Calculated properties

Formula & Space group & Functional & Result \\
\hline
TiPdCu$_{4}$ & F$\bar{4}$3m & r²SCAN & nearest neighbours (Cu–Cu) 2.38 Å; nearest neighbours (Pd–Cu) 2.79 Å; nearest neighbours (Ti–Cu) 2.79 Å \\
Y4AuSe3 & Cmmm & r²SCAN & nearest neighbours (Y–Au) 2.86 Å; nearest neighbours (Y–Se) 2.91 Å \\
Cs$_{3}$Pb$_{2}$I$_{5}$Br$_{2}$ & I4/mmm & r²SCAN+rVV10 & nearest neighbours (Pb–Br) 2.91 Å; nearest neighbours (Pb–I) 3.14 Å; nearest neighbours (Cs–Br) 3.50 Å; nearest neighbours (Cs–I) 4.00 Å \\
Sr$_{6}$Ca$_{2}$CoFe$_{7}$O$_{24}$ & Cmm2 & r²SCAN+U & nearest neighbours (Co–O) 1.81 Å; nearest neighbours (Fe–O) 1.86 Å; nearest neighbours (Ca–O) 2.64 Å; nearest neighbours (Sr–O) 2.69 Å \\
LaRh$_{2}$Sb & R$\bar{3}$m & r²SCAN & nearest neighbours (Rh–Sb) 2.66 Å; nearest neighbours (La–Rh) 3.01 Å \\
Ba$_{2}$CeBe$_{2}$As$_{4}$ & C2/m & r²SCAN+rVV10 & nearest neighbours (Be–As) 2.32 Å; nearest neighbours (Ce–As) 2.87 Å; nearest neighbours (Ba–As) 3.28 Å \\
LiSrScCl$_{6}$ & P$\bar{3}$1c & r²SCAN+rVV10 & nearest neighbours (Sc–Cl) 2.49 Å; nearest neighbours (Li–Cl) 2.54 Å; nearest neighbours (Sr–Cl) 2.89 Å \\
Zr2TiIr2 & Immm & r²SCAN & nearest neighbours (Ti–Ir) 2.51 Å; nearest neighbours (Zr–Ir) 2.84 Å \\
Tl$_{2}$Pb$_{2}$Se$_{3}$ & C2/m & r²SCAN+rVV10 & nearest neighbours (Pb–Se) 2.79 Å; nearest neighbours (Tl–Se) 3.01 Å \\
FeCo$_{3}$ & P2$_{1}$/m & r²SCAN & nearest neighbours (Co–Co) 2.42 Å; nearest neighbours (Fe–Co) 2.42 Å \\
La12InSi5 & Immm & r²SCAN & nearest neighbours (Si–Si) 2.39 Å; nearest neighbours (La–Si) 3.06 Å; nearest neighbours (La–In) 3.51 Å \\
Zr$_{2}$Se & P4/nmm & r²SCAN & nearest neighbours (Zr–Se) 2.77 Å \\
UAs2S6 & P42/m & r²SCAN+rVV10 & nearest neighbours (As–S) 2.24 Å; nearest neighbours (U–S) 2.60 Å \\
BaCrSe$_{2}$F & P2$_{1}$/m & r²SCAN & nearest neighbours (Cr–F) 1.97 Å; nearest neighbours (Cr–Se) 2.51 Å; nearest neighbours (Ba–F) 2.54 Å \\
La$_{8}$IrAl$_{2}$ & C2/m & r²SCAN & nearest neighbours (La–Ir) 2.83 Å; nearest neighbours (La–La) 3.14 Å; nearest neighbours (La–Al) 3.30 Å \\
LaMg$_{3}$Ag$_{2}$ & P6/mmm & r²SCAN & nearest neighbours (Mg–Ag) 2.79 Å; nearest neighbours (La–Ag) 3.32 Å \\
TaNi$_{14}$Zn & P4/mmm & r²SCAN & nearest neighbours (Ni–Ni) 2.45 Å; nearest neighbours (Ni–Zn) 2.50 Å; nearest neighbours (Ta–Ni) 2.50 Å \\
Ba$_{4}$As$_{2}$P & I$\bar{4}$2d & r²SCAN+rVV10 & nearest neighbours (Ba–P) 3.25 Å; nearest neighbours (Ba–As) 3.28 Å \\
Sr$_{2}$LaSe$_{3}$ & C2/m & r²SCAN+rVV10 & nearest neighbours (La–Se) 3.06 Å; nearest neighbours (Sr–Se) 3.08 Å \\
SrHfSi2O7 & P21/c, monoclinic & r²SCAN & nearest neighbours (Si–O) 1.60 Å; nearest neighbours (Hf–O) 1.99 Å; nearest neighbours (Sr–O) 2.55 Å \\
Ce$_{2}$Ru$_{2}$Sn & Cmmm & r²SCAN & nearest neighbours (Ce–Ru) 2.71 Å; nearest neighbours (Ru–Sn) 2.71 Å \\
YTa$_{2}$Al$_{4}$ & I4/mmm & r²SCAN & nearest neighbours (Al–Al) 2.66 Å; nearest neighbours (Ta–Ta) 2.73 Å; nearest neighbours (Y–Al) 2.97 Å \\
NaPSe$_{4}$ & Ama2 & r²SCAN+rVV10 & nearest neighbours (P–Se) 2.16 Å; nearest neighbours (Na–Se) 2.82 Å \\
Mn3FeCo4 & P4/mmm & r²SCAN & nearest neighbours (Fe–Co) 2.44 Å; nearest neighbours (Mn–Co) 2.46 Å \\